| crystal | space group | case | theory | remark | result |
|---|---|---|---|---|---|
| Cu2O | Pn-3m | interstitial Ru, with the pure elements as reservoirs | rev-vdW-DF2 with HSE06 band edges | a lower state may be missing; the guest may have taken a host atom's site; not checked against measurements | midgap formation energy 3.98 eV; thermodynamically stable charge state at EF = E_VBM + Eg/2 0.00 e |
| Ga dangling bond (backed by three As) with added F near the interface of Al2O3 on In0.5Ga0.5As(110) | - | 0.8 Å deep in In0.5Ga0.5As from interface 2, the bottom (110) face of In0.5Ga0.5As in contact with Al2O3 | r2SCAN meta-GGA | one site in one model; shallow levels aren't counted; a lower structure may be missing; a nearby site is lower; a lower state of another sort isn't counted | lowest-energy charge state over the entire In0.5Ga0.5As bandgap 0.00 e |
| 4L-MoS2 in the AbA-BcB-AbA-BcB configuration | - | registry given bottom first, anions in caps, symmetric dual-gate FET doping, electronic T = 300 K, frozen ions, top-minus-bottom vacuum offset with both sides extrapolated to the slab center (halfway between the outermost atoms) | r²SCAN+rVV10 | this method missed its lab check | potential step at an n-type carrier density of 3×10¹³ cm⁻² -14.5 mV |
| the Σ5 (001) twist grain boundary in bcc Ta | - | - | PBEsol + Landauer transport | the same calculation in r2SCAN missed its lab check | RA 1.18 fΩ m²; R̄ 68.2 %; area-normalised Landauer conductance, G/A 0.5764 ×10¹⁵ S/m² |